{"formula": "interstitial O near the interface of Al2O3 on Si(001)", "case": "1.9 Å into the Si from interface 2, the lower (001) face of Si against Al2O3, bonded to 2 Si at charge 0, bonded to 2 Si at charge -2", "xc": "HSE06 hybrid DFT", "remark": "one site in one model; its rebonding leaves an atom further out short of a bond; its depth differs with its charge; this method missed its lab check", "Fermi contact coupling of 29Si at the atom carrying the most spin, charge state -1 [MHz]": -296.8}